At the PBEsol on HSE06 geometries level, Mn incorporated on the Ga sublattice (Mn<sub>Ga</sub>) in wurtzite GaN (charge -1, spin 5/2, about C3v symmetry, nucleus: Mn with 4 N at 2.07 to 2.08 Å, part of the defect and with the most spin) (remark: transition-metal guests' couplings missed their lab check; the orbital term is left out, and may be large) shows an isotropic ⁵⁵Mn HFC a<sub>iso</sub> of -86.0 MHz and a uniaxial hyperfine parameter b of manganese-55 (defined by A∥ = a + 2b) of 0.33 MHz. According to RPBE//r2SCAN+rVV10, the reaction O-SiH2(NEt2)* + H2O → O-SiH2(OH)* + HNEt2 (co-reactant's ligand exchange; following O-H* + SiH2(NEt2)2 → O-SiH2(NEt2)* + HNEt2; the grafted Si is bonded to one O of the surface) on α-cristobalite SiO2(101) with 4.9 single silanols per nm² (1.63 nm² cell) (remark: not checked against measurements) has a reactant adsorption energy (negative if bound) of -0.33 eV, an overall reaction energy, from separated reactants to separated products of -0.77 eV, an overall reaction energy at the best site found, separated reactants to separated products of -0.91 eV, a reaction energy ΔE, separated reactants → adsorbed products (before desorption) of -0.85 eV and an E<sub>des</sub> of the gaseous product of 0.08 eV. At the r2SCAN+rVV10 level, the reaction HCl(g) → Cl(surface) + 1/2 H2(g) on initially unpassivated copper (100) surface with chlorine adsorbed to an areal density of 15.8 atoms/nm² (in-plane supercell area: 1.01 nm2) (remark: this method missed its lab check; a rebuilt layer, which a real surface needn't reach) shows an average reaction energy from zero to this coverage of -0.69 eV. At the ωB97M-V/SMD//B3LYP-D4 level, the OH⁻-induced splitting of the Si–N bond of the water-solvated silicon nitride cluster Si(NH<sub>2</sub>)<sub>2</sub>F-N(SiH<sub>3</sub>)<sub>2</sub> (plus 3 explicit H2O, etchant conc. 1 M, proceeding associatively) (remark: this method missed its lab check) shows an electronic energy of the pre-reaction complex with respect to the separated reactants of -35.6 kJ/mol, a ΔE<sub>el</sub>(separated reactants → TS1, Si–O formation + H transfer) of -26.1 kJ/mol, an electronic energy of the intermediate adduct with respect to the isolated reactants of -101.6 kJ/mol, a ΔE<sub>elec</sub> of the Si–N bond-breaking transition state TS2 vs. separated reactants of -42.3 kJ/mol and an electronic energy of the product complex relative to the isolated reactants of -99.5 kJ/mol.